{"compound": "ZnAl5", "space_group": "P-1", "method": "MACE-MPA-0 (machine-learned potential)", "remark": "doubtful", "isotropic shear modulus μ (Hill approximation) [GPa]": 22.18, "Young's modulus (Voigt–Reuss–Hill average) [GPa]": 60.69, "Poisson's ratio from the Hill-averaged bulk and shear moduli": 0.368, "isotropic aggregate V_P [km/s]": 5.595, "S-wave velocity of the polycrystalline material [km/s]": 2.557, "θ_D from the mean sound velocity [K]": 338.1}
{"compound": "In4BAs2PSb2", "space_group": "Cm", "method": "PBEsol", "isotropic shear modulus μ (Hill approximation) [GPa]": 30.00, "Young's modulus (Voigt–Reuss–Hill average) [GPa]": 77.01, "highest zone-center phonon frequency of the computed cell [cm⁻¹]": 573.0, "ΔE_mix vs. Cm In4BAs3Sb2 and Cm In4BP3Sb2 [meV/atom]": 5.018, "Poisson's ratio from the Hill-averaged bulk and shear moduli": 0.284, "Vickers hardness predicted by an empirical model [GPa]": 4.529}
{"compound": "NbMoRhAl", "space_group": "P4mm", "method": "PET-MAD-S 1.6 (machine-learned potential)", "remark": "doubtful: the cell is unstable against strain in DFT", "isotropic shear modulus μ (Hill approximation) [GPa]": 69.54, "Young's modulus (Voigt–Reuss–Hill average) [GPa]": 185.7, "c11 [GPa]": 277.1, "c12 [GPa]": 171.0, "c13 [GPa]": 124.7, "c33 [GPa]": 293.2}
{"compound": "KLu2NbO6", "space_group": "C2/m", "method": "PBEsol", "isotropic shear modulus μ (Hill approximation) [GPa]": 45.63, "Young's modulus (Voigt–Reuss–Hill average) [GPa]": 121.4, "Poisson's ratio from the Hill-averaged bulk and shear moduli": 0.330, "isotropic aggregate V_P [km/s]": 4.980, "S-wave velocity of the polycrystalline material [km/s]": 2.509}
{"compound": "ScAgAl", "space_group": "P-6m2", "method": "MACE-MPA-0 (machine-learned potential)", "isotropic shear modulus μ (Hill approximation) [GPa]": 42.86, "Young's modulus (Voigt–Reuss–Hill average) [GPa]": 107.4, "c11 [GPa]": 160.0, "c12 [GPa]": 60.10, "c13 [GPa]": 36.96, "c33 [GPa]": 93.97}
{"compound": "Ti3Co2IrAl6", "space_group": "Cmmm", "method": "PET-OMat-S (machine-learned potential)", "isotropic shear modulus μ (Hill approximation) [GPa]": 81.42, "Young's modulus (Voigt–Reuss–Hill average) [GPa]": 203.1, "highest zone-center phonon frequency of the computed cell [cm⁻¹]": 370.1, "ΔE_mix vs. P4/mmm TiCoAl2 and P4/mmm TiIrAl2 [meV/atom]": 3.147, "Poisson's ratio from the Hill-averaged bulk and shear moduli": 0.247, "isotropic aggregate V_P [km/s]": 6.393}
{"compound": "SrAgSi3", "space_group": "I4mm", "method": "MACE-MPA-0 (machine-learned potential)", "isotropic shear modulus μ (Hill approximation) [GPa]": 23.00, "Young's modulus (Voigt–Reuss–Hill average) [GPa]": 61.85, "c11 [GPa]": 84.67, "c12 [GPa]": 50.58, "c13 [GPa]": 55.90, "c33 [GPa]": 111.7}
{"compound": "WCu4", "space_group": "I4/m", "method": "MACE-MPA-0 (machine-learned potential)", "remark": "doubtful: it relaxed to a cell whose proportions differ from the given one's by over 8%", "isotropic shear modulus μ (Hill approximation) [GPa]": 55.55, "Young's modulus (Voigt–Reuss–Hill average) [GPa]": 151.0, "c11 [GPa]": 232.7, "c12 [GPa]": 140.6, "c13 [GPa]": 161.7, "c33 [GPa]": 212.1}